oxygen vacancy in TiN(111)/a-HfO2/TiN(111) stack with 5.2 extra O atoms per nm², 5.5 Å from the electrode's outer plane at interface 1, in the amorphous HfO2, at a site bonded to 4 Hf, 8.6×10¹³ per cm² | HSE06 (remark: one site in one model; includes a false magnetism of the electrode) | number of Bader electrons that the electrode gains from the defect 0.15 | shortest distance across the vacancy, Hf-Hf 3.08 Å
N on O's site in a stack of amorphous HfO2 between TaN(001) electrodes with 4.8 more O per nm², 2.1 Å from the electrode's outer plane at interface 1, at a site bonded to 2 Hf + 1 Ta, 8.0×10¹³ per cm² | HSE06 (remark: one site in one model) | number of Bader electrons that the electrode gains from the defect -0.32 | Bader charge of the N atom -1.60 e